clean Co(0001), surface Co atom (bonded to 9 Co, and to Hf of the adsorbate; 0.1 Å below the adsorbate-free surface's top heavy atom; one of 2 alike) beside intact adsorbed HfF4, θ = 1.19 nm⁻²
functional: r2SCAN ΔSCF on r2SCAN+rVV10 geometries
remark: its lab check passed, but had no case like this; its calibration, in a metal, may not carry over; about the mean of a spin-split line
BE(Co 2p3/2) relative to the Fermi edge with single-line experimental calibration: 778.29 eV